Simulation summary

Compound & Space group & Functional & Remark & Bulk modulus B [GPa] \\
\hline
ordered BaSe$_{0.25}$S$_{0.25}$Te$_{0.5}$ & Pmm2 & PET-OMAD-S (machine-learned potential) & - & 35 \\
Hf$_{6}$B$_{3}$N$_{2}$ & C2/m & PET-OMat-S (machine-learned potential) & - & 181 \\
La$_{2}$WMoC$_{3}$ & Cm & GGA-PBEsol & - & 142 \\
Y4BSe2S & Cmmm & r²SCAN & - & 82 \\
Zr$_{4}$InC$_{2}$S & P-6m2 & SevenNet-0 (machine-learned potential) & - & 129 \\
ordered W$_{1.5}$Mo$_{1.5}$Al & R32 & GGA-PBEsol & - & 254 \\
Nb$_{6}$WIr & Amm2 & PET-OMat-S (machine-learned potential) & - & 210 \\
Ga$_{2}$AlAs$_{2}$Sb & Imm2 & HSE & - & 66 \\
La$_{4}$Y$_{2}$C$_{3}$Se$_{3}$ & C2/m & GGA-PBEsol & - & 88 \\
MgRh$_{3}$In$_{2}$ & P-3m1 & GGA-PBEsol & - & 163 \\
wurtzite-derived Zn$_{2}$PN$_{3}$ & - & PET-OMAD-S (machine-learned potential) & - & 184 \\
Ag5ZnSb & P4/mmm & GGA-PBEsol & - & 93 \\
Sc8SnGe3N2 & Amm2 & PET-MAD-S 1.6 (machine-learned potential) & - & 96 \\
ordered Cd$_{0.4}$Hg$_{0.4}$Zn$_{0.2}$Se$_{0.6}$S$_{0.4}$ & Cm & Stillinger-Weber (force field) & - & 61 \\
ordered CaSn$_{0.5}$Si$_{0.5}$O$_{3}$ & C2/m & HSE & - & 173 \\
Co2IrCu3Al3 & Fmm2 & PET-OMat-S (machine-learned potential) & - & 161 \\
Ti$_{5}$VSn$_{2}$O$_{2}$ & Amm2 & PET-OMat-S (machine-learned potential) & doubtful: it relaxed to a cell whose proportions differ from the given one's by over 8% & 123 \\
Cs2NiPdC4N4Br2 & I4/mmm & r²SCAN & - & 34 \\
La$_{2}$PbO$_{5}$ & Pbam & HISS & - & 159 \\
In2GaBP4 & Pmm2 & GGA-PBEsol & - & 84 \\
La4PdNi & P4/mcc & GGA-PBEsol & - & 51 \\
pyrite-type PdSe$_{2}$ & - & MACE-MPA-0 (machine-learned potential) & - & 68 \\
Mg$_{4}$NiAu$_{2}$ & R-3m & GGA-PBEsol & - & 77 \\
Ru$_{5}$AuGa$_{6}$ & Immm & GGA-PBEsol & - & 211 \\